Crystal & Symmetry & Case & Functional & Remark & Average DOS within approximately ±0.4 eV of the Fermi level [states/eV per atom] \\
\hline
HfTiIr2Co2Zn2 & P-4m2 & neutral Zn-on-Hf antisite, 32-atom cell & BEEF-vdW & doubtful: the average over energy may be far from the value at the Fermi level itself, and can even change the other way & 0.435 \\
BeCu2GeSe4 & I-42m & P substituting for Se, 1 in 16 & HSE & - & 0.166 \\
Ba4ZnAl & P4/mmm & neutral Al_i center, 24-atom simulation cell & HSE & - & 0.759 \\
VMo3Ga2C2 & P3m1 & neutral Ga_V center, 32-atom simulation cell & LDA & - & 0.575 \\